Computed values

compound, case, theory, remark, ν̃_harm [cm-1]
"hydroxylated α-cristobalite SiO2(101) (single silanols, 4.9 OH/nm²)", "band of the O-H stretch of OH bonded to Al and Si (mixed with the O-H stretch of weakly hydrogen-bonded OH bonded to Si; one mode per cell) at the reacting site after the step O-SiMe3* + Al2Me6 → O-Al2Me5* + SiMe4 (earlier: SiMe3(NMe2) binds at O-H and loses NMe2 as HNMe2), computational cell 1.6 nm² in area", rev-vdW-DF2, such values missed their lab check in r2SCAN+rVV10; the product may have lower forms, 3593
amorphous InGaZnO4 with 6.9 OH/nm², "band of the O-H stretch of hydrogen-bonded OH bonded to Ga and In (one mode per cell) at the reacting site after the step O-H* + O-MoO2Cl* → (O)2MoO2* + HCl (earlier: MoO2Cl2 binds at O-H and loses Cl as HCl), computational cell 1.2 nm² in area", rev-vdW-DF2, "such values missed their lab check in r2SCAN+rVV10; one small patch, and a learned potential made the glass; the product may have lower forms", 3294